First-principles data

crystal; space group; functional; hole mass in the lightest direction [mₑ]; hole mass in the heaviest direction [mₑ]; distance from the holes' edge to the other spin's [eV]; holes' distance to the next band at their edge [eV]
GeTeS; P21/c; r2SCAN+rVV10; 0.69; 6.57; 0.00; 0.27
ZnBeSe2 (zinc beryllium selenide); I-42d; r2SCAN+rVV10; 0.63; 0.64; 0.00; 0.03